Calculated properties

Within r2SCAN, Cu is found to have a N(E) within ~0.2 eV of E_F of 0.276 states/eV per atom and a Fermi velocity averaged over the Fermi surface of 11.80 10⁵ m/s.
ordered InAs₀.₂₅Sb₀.₇₅ [P3m1, no. 156] (lattice parameters set to Ga₄AsSb₃ values) was studied in rSCAN, where its N(E) within ~0.2 eV of E_F equals 0.016 states/eV per atom.